Calculated properties

## gaseous SbMe2(NEt2), name: (diethylamido)dimethylantimony
ωB97M-V without VV10//ωB97X-D3(BJ) results
remark: not checked against measurements
static isotropic electronic polarizability α_iso: 19.1 Å³

## gaseous Mg(OH)(dmap), name: (1-dimethylamino-2-propoxo)(hydroxo)magnesium
ωB97M-V without VV10//ωB97X-D3(BJ) results
remark: not checked against measurements
static isotropic electronic polarizability α_iso: 14.5 Å³

## gaseous V(NtBu)I3, name: (tert-butylimido)triiodovanadium
ωB97M-V without VV10//ωB97X-D3(BJ) results
remark: not checked against measurements
static isotropic electronic polarizability α_iso: 30.8 Å³

## gaseous Fe(iPr-amd)2, name: bis(N,N'-diisopropylacetamidinato)iron
ωB97M-V without VV10//ωB97X-D3(BJ) results
remark: not checked against measurements
static isotropic electronic polarizability α_iso: 38.7 Å³

## gaseous La(iPr-fmd)3, name: tris(N,N'-diisopropylformamidinato)lanthanum
ωB97M-V without VV10//ωB97X-D3(BJ) results
remark: not checked against measurements
static isotropic electronic polarizability α_iso: 52.4 Å³

## gaseous AsCl2(NiPr2), name: dichloro(diisopropylamino)arsine
ωB97M-V without VV10//ωB97X-D3(BJ) results
remark: not checked against measurements
static isotropic electronic polarizability α_iso: 21.0 Å³

## gaseous Sc(NEtMe)2(OH), name: bis(ethylmethylamido)(hydroxo)scandium
ωB97M-V without VV10//ωB97X-D3(BJ) results
remark: not checked against measurements
static isotropic electronic polarizability α_iso: 20.3 Å³